Simulation summary

Formula, Symmetry, Case, Method, Result
Cu15Mg8GeO32, C2/m, -, r2SCAN+U, density 4.67 g/cm^3; density of states at the Fermi level 0.118 per eV per atom
In2HgCu2S5, "Cm, No. 8", neutral vacancy on the Cu sublattice (V_{Cu}), r²SCAN, change in net magnetic moment per vacancy 0.00 μB
CuGeSiP3, "Cm, No. 8", -, GGA-PBEsol, density 3.89 g/cm^3; energy above the lowest-energy combination of other phases 7 meV/atom; density of states at the Fermi level 0.08 per eV per atom
Ba3P2, I-42d, -, r2SCAN+rVV10, G 19 GPa; elastic modulus 46 GPa
AuSb, "P6_3/mmc, No. 194", -, r2SCAN+rVV10, V/N 23.4 Å^3/atom
Ca5Ga2As6, Pbam, (041) surface, r²SCAN, surface formation energy 0.73 J/m2
(103)-oriented AlHg2CuSe4 surface, "I-4, No. 82", -, r2SCAN+rVV10, surface formation energy 0.51 J/m2
Pd2CuIn, I4/mmm, (100) surface, r²SCAN, surface formation energy 1.42 J/m2